Computed values

formula  system  theory  remark  result
a-Ga-Zn-O (cation ratio Ga:Zn = 5:1)  Ga atom (bonded to 4 O at 1.83 to 1.89 Å), pristine, quenched model 4  HSE06 on r²SCAN geometries  such values missed their lab check; a learned potential made the glass  ⁷¹Ga quadrupolar coupling constant C_Q 18.7 MHz
amorphous In-Ga oxide (In:Ga = 1:5)  Ga atom (bonded to 5 O; 3.80 Å from the defect) at interstitial H (charge -1; as a hydroxyl; nearest metals Ga at 2.6 Å, In at 2.7 Å, Ga at 2.8 Å, Ga at 2.9 Å and Ga at 3.2 Å)  r²SCAN  such values missed their lab check; a learned potential made the glass; metals trap two of the electrons, and in HSE06 such forms are almost never as stable as charge +1; includes a lasting rearrangement of the glass  ⁷¹Ga quadrupolar coupling constant C_Q -9.6 MHz; EFG tensor asymmetry 0.72
amorphous Ga-Zn oxide (Ga:Zn = 2:1)  Ga atom (bonded to 4 O at 1.81 to 1.89 Å), defect-free, quenched sample 5  r²SCAN  such values missed their lab check; a learned potential made the glass  ⁷¹Ga quadrupolar coupling constant C_Q 16.4 MHz; EFG tensor asymmetry 0.71
Ga₂O₃ with an amorphous structure  Ga atom (bonded to 5 O; 3.67 Å from the defect) at an O vacancy (charge +2; the missing O was bonded to 3 Ga; nearest metals Ga at 1.9 Å, Ga at 2.2 Å, Ga at 2.9 Å, Ga at 3.0 Å and Ga at 3.2 Å)  LAK on r²SCAN geometries  such values missed their lab check; a learned potential made the glass; includes a lasting rearrangement of the glass  ⁷¹Ga quadrupolar coupling constant C_Q -10.8 MHz
amorphous phase of In-Ga-Zn-O with 1:4:1 cation stoichiometry  Ga atom (bonded to 4 O; 3.13 Å from the defect) at an O vacancy holding one H (charge +1; as H on metal; the missing O was bonded to 2 Ga; nearest metals Ga at 1.8 Å, Ga at 2.4 Å, Zn at 2.7 Å, Ga at 2.9 Å and Zn at 3.0 Å)  LAK on r²SCAN geometries  such values missed their lab check; a learned potential made the glass  ⁷¹Ga quadrupolar coupling constant C_Q -22.9 MHz
a-In-Ga-O (cation ratio In:Ga = 1:2)  Ga atom (bonded to 4 O; 2.34 Å from the defect) at interstitial H (charge +1; as a hydroxyl; nearest metals Ga at 2.3 Å, Ga at 2.5 Å, Ga at 2.6 Å, In at 2.8 Å and In at 2.9 Å)  LAK on r²SCAN geometries  such values missed their lab check; a learned potential made the glass  ⁷¹Ga quadrupolar coupling constant C_Q 26.7 MHz
amorphous Ga-Zn oxide (Ga:Zn = 1:1)  Ga atom (bonded to 4 O; 3.78 Å from the defect) at interstitial H (charge +1; as a hydroxyl; nearest metals Ga at 2.4 Å, Ga at 2.4 Å, Zn at 2.5 Å, Zn at 2.6 Å and Zn at 2.9 Å)  LAK on r²SCAN geometries  such values missed their lab check; a learned potential made the glass  ⁷¹Ga quadrupolar coupling constant C_Q 11.8 MHz
amorphous phase of In-Ga-Zn-O with 5:1:3 cation stoichiometry  Ga atom (bonded to 4 O; 2.84 Å from the defect) at interstitial H (charge +1; as a hydroxyl; nearest metals Ga at 2.3 Å, In at 2.5 Å, Ga at 2.8 Å, In at 2.9 Å and Zn at 3.0 Å)  HSE06 on r²SCAN geometries  such values missed their lab check; a learned potential made the glass; includes a lasting rearrangement of the glass  ⁷¹Ga quadrupolar coupling constant C_Q 17.9 MHz
amorphous In-Ga-Zn oxide (In:Ga:Zn = 1:3:6)  Ga atom (bonded to 4 O at 1.82 to 1.87 Å) (the higher in coupling of 2 such), defect-free, quenched sample 8  HSE06 on r²SCAN geometries  such values missed their lab check; a learned potential made the glass  ⁷¹Ga quadrupolar coupling constant C_Q 12.3 MHz
amorphous phase of In-Ga-Zn-O with 1:2:1 cation stoichiometry  Ga atom (bonded to 4 O and 1 H; to 4 O without the defect; 1.86 Å from the defect) at interstitial H (charge -1; as H on metal; nearest metals Zn at 1.6 Å, Ga at 1.9 Å, Ga at 3.0 Å, Ga at 3.1 Å and Ga at 3.2 Å)  HSE06 on r²SCAN geometries  such values missed their lab check; a learned potential made the glass; usually not the lowest form at this charge  ⁷¹Ga quadrupolar coupling constant C_Q 17.7 MHz
amorphous phase of In-Ga-Zn-O with 2:3:1 cation stoichiometry  Ga atom (bonded to 5 O; 3.13 Å from the defect) at interstitial H (charge -1; as a hydroxyl; nearest metals Ga at 2.3 Å, Ga at 2.4 Å, In at 2.7 Å, In at 2.8 Å and In at 3.0 Å)  HSE06 on r²SCAN geometries  such values missed their lab check; a learned potential made the glass; metals trap two of the electrons, and in HSE06 such forms are almost never as stable as charge +1; includes a lasting rearrangement of the glass  ⁷¹Ga quadrupolar coupling constant C_Q 10.6 MHz